Computed values

Formula & Case & Method & Remark & Activation energy Ea measured from the adsorbed state [eV] & Transition-state energy relative to the separated reactants [eV] & Reverse barrier from the adsorbed products [eV] & Overall kinetic barrier (largest E_later − E_earlier over all pairs of states, counting desorption) [eV] \\
\hline
hydroxylated α-cristobalite SiO2(101) (single silanols, 4.9 OH/nm²) & reaction O-Zr(NEtMe)2(OH)* + H2O → O-Zr(NEtMe)(OH)2* + HNEtMe (co-reactant's ligand exchange; following O-H* + Zr(NEtMe)4 → O-Zr(NEtMe)3* + HNEtMe and then O-Zr(NEtMe)3* + H2O → O-Zr(NEtMe)2(OH)* + HNEtMe; the grafted Zr is bonded to one O and one OH of the surface), slab area 1.63 nm² per cell & r2SCAN+rVV10 & this method missed its lab check on barriers & 0.29 & -0.57 & 1.02 & 0.95 \\